[ωB97X-D3(BJ)] gaseous IF2, name: iodine difluoride: Hirshfeld charge on the I atom = 0.51 e, Hirshfeld charge on each F atom = -0.25 e, Hirshfeld spin population on the I atom = 0.73, Hirshfeld spin population on each F atom = 0.14
[ωB97X-D3(BJ)] gaseous IF5, name: iodine pentafluoride: Hirshfeld charge on the I atom = 0.96 e, least positive Hirshfeld charge on one F atom = -0.20 e, most positive Hirshfeld charge on one F atom = -0.14 e
[ωB97X-D3(BJ)] gaseous ICl2⁺, singlet, cation of: iodine dichloride: Hirshfeld charge on the I atom = 0.75 e, Hirshfeld charge on each Cl atom = 0.12 e